Compound & Symmetry & System & Method & Remark & Result & measured \\
\hline
triclinic hilgardite (Ca2H2B5O10Cl) & P1 & - & TASK & - & computed widest DOS gap near the Fermi level EF 7.717 eV; computed energy separation between the highest filled and lowest empty states 7.717 eV & - \\
monoclinic Ta3NbMoS10 & Cm & - & r²SCAN+SOC & doubtful: the average over energy may be far from the value at the Fermi level itself, and can even change the other way & D(E) averaged from about 0.4 eV below to about 0.4 eV above EF 0.502 states/eV per atom & - \\
cubic Ba2LaRuS6 & Fm-3m & - & HSE06 & not the ground state & magnetic moment 0.30 μB per atom & - \\
trigonal LiBa3Ru2O9 & P-3m1 & neutral missing O atom (VO) (next to 2 Ru), simulation box of 30 atoms & LDA & - & D(E) averaged from about 0.4 eV below to about 0.4 eV above EF 0.606 states/eV per atom & - \\
cubic V3Si (trivanadium silicide) & Fm-3m & - & PBEsol+DMFT & - & largest long-lived d-shell local moment in the paramagnetic state 0.407 μB; highest instantaneous on-site magnetic moment of the d electrons 1.923 μB; quasiparticle mass enhancement 1.381 & - \\
trigonal HfPtS2Se2 & P-3m1 & substitutional Sb on the Se site (SbSe), site fraction 1/8 & LDA & doubtful: the moment doesn't fit the electron count, so bands are partly filled on this k-mesh & total spin magnetic moment of the cell 0.811 μB; maximum local spin moment 0.299 μB & - \\
monoclinic Ta3Mo8 & C2/m & - & rev-vdW-DF2 & - & D(E) averaged from about 0.4 eV below to about 0.4 eV above EF 0.505 states/eV per atom & - \\
monoclinic Ge4SeTe3 & Pm & - & WC & - & computed widest DOS gap near the Fermi level EF 0.386 eV; computed energy separation between the highest filled and lowest empty states 0.386 eV & - \\
perovskite calcium titanium trioxide & Pnma & substitutional P on the O site (PO) (5-fold site), site fraction 1/24 & HLE16 & - & computed widest DOS gap near the Fermi level EF 0.678 eV; computed energy separation between the highest filled and lowest empty states 0.678 eV & undoped CaTiO3 (Pnma): band gap = 3.4 eV \\
LaPtGe3 & Fmm2 & - & WC & - & D(E) averaged from about 0.4 eV below to about 0.4 eV above EF 0.286 states/eV per atom & - \\
trigonal Co7Pd4Ni3 & P3m1 & substitutional Zn on the Co site (ZnCo) (site 1 of 7), 14.3% Zn substitution & PBEsol+SOC & - & D(E) averaged from about 0.4 eV below to about 0.4 eV above EF 1.211 states/eV per atom; total spin magnetic moment of the cell 13.26 μB; maximum local spin moment 1.822 μB; largest orbital moment magnitude on any atom 0.093 μB & - \\
alpha-germanium(II) telluride & - & substitutional Cr on the Ge site (CrGe), 6.25% Cr substitution & PBEsol+DMFT & - & largest long-lived d-shell local moment in the paramagnetic state 4.355 μB; highest instantaneous on-site magnetic moment of the d electrons 4.436 μB & - \\
monoclinic LaInZnTe3 & P2_1/m & - & MACE-MPA-0 (machine-learned potential) & - & V/N 36.6 Å³ per atom & - \\
Heusler MnFe2Al & Fm-3m & (110) surface, 6.0 Å film & r²SCAN+rVV10 & not the ground state & D(E) averaged from about 0.2 eV below to about 0.2 eV above EF 0.748 states/eV per atom; spin polarisation of the electronic states near the Fermi level -32.97 %; maximum local spin moment 3.165 μB & - \\
Nb3CrAl2C2 & P3m1 & - & HSE06 & - & D(E) averaged from about 0.4 eV below to about 0.4 eV above EF 0.306 states/eV per atom & - \\
Ba4Cu4Co2O4Se3S & Amm2 & - & PBEsol & - & V/N 17.2 Å³ per atom & - \\